First-principles data

| Compound | System | Theory | Strain energy E<sub>s</sub> [meV atom⁻¹] | Mean in-plane 2D stress (positive = tensile) [N/m] |
|---|---|---|---|---|
| Pt1 S1 Se1 | nanosheet, biaxial in-plane strain ε = +1% | DFT (PBEsol) | 2.469 | 1.023 |